crystal, space group, method, shear modulus [GPa], modulus of elasticity [GPa], transverse contraction ratio, theoretical density [g/cm^3], bulk modulus [GPa], A^U
Ag2AlGaS4, "I-4, tetragonal", DFT (r2SCAN), 20.3, 55.4, 0.37, 4.28, 69.0, 0.69
K2Sb4S7, C2/c, r2SCAN+rVV10, 11.5, 29.6, 0.28, 3.75, 22.1, 0.78